Simulation summary

## MgZrPtAg (F-43m, no. 216)
BEEF-vdW results
electronic density of states near the Fermi level (within about 0.4 eV): 0.663 states/eV per atom

## CaLa2Pd3 (P4/mmm, no. 123), point defect Sr_{La}, substitution level 1/8
r²SCAN+D3(BJ)-ATM results
electronic density of states near the Fermi level (within about 0.4 eV): 0.528 states/eV per atom

## Sn2PN3 (P21)
DFT (PBEsol) results
electronic density of states near the Fermi level (within about 0.4 eV): 0.196 states/eV per atom

## Sc2C (P-3m1), Sb substituting for Sc, 1 in 18
rSCAN results
electronic density of states near the Fermi level (within about 0.4 eV): 0.703 states/eV per atom

## Mn3Si (R-3m, no. 166)
vdW-DF-C09 results
electronic density of states near the Fermi level (within about 0.4 eV): 1.260 states/eV per atom
electron spin polarization in an energy window around E_F: 42.09 %
largest on-site spin moment: 1.714 μB
experiment: Mn3Si (DO3, Fm-3m): ordered moment = 0.19 μB (for Mn, A,C site)

## TiWCo4 (P-6m2)
r²SCAN+rVV10 results
electronic density of states near the Fermi level (within about 0.4 eV): 1.121 states/eV per atom
electron spin polarization in an energy window around E_F: -27.92 %
largest on-site spin moment: 1.768 μB

## MgTi5Ni6 (C2/m, no. 12), neutral point defect Mg_{Ti} (site 3 of 3), 24 atoms/cell
r2SCAN meta-GGA results
electronic density of states near the Fermi level (within about 0.4 eV): 0.788 states/eV per atom

## TaNb2Si2 (P4/mbm)
r²SCAN+D3(BJ)+SOC results
electronic density of states near the Fermi level (within about 0.4 eV): 0.498 states/eV per atom

## Sc3AuIn2 (P4/mmm, no. 123), point defect Ga_{In}, substitution level 1/8
DFT (PBEsol) results
electronic density of states near the Fermi level (within about 0.4 eV): 0.818 states/eV per atom

## LaRh6Sn4 (P-6m2, no. 187)
DFT-LDA results
electronic density of states near the Fermi level (within about 0.4 eV): 0.501 states/eV per atom

## Ca2IrInN (P4/mmm, no. 123), point defect Ge_{In}, substitution level 1/6
DFT (PBEsol) results
electronic density of states near the Fermi level (within about 0.4 eV): 0.468 states/eV per atom

## La6Ir2PtNi (R3, no. 146), point defect Au_{Pt}, substitution level 1/4
r²SCAN+SOC results
electronic density of states near the Fermi level (within about 0.4 eV): 0.779 states/eV per atom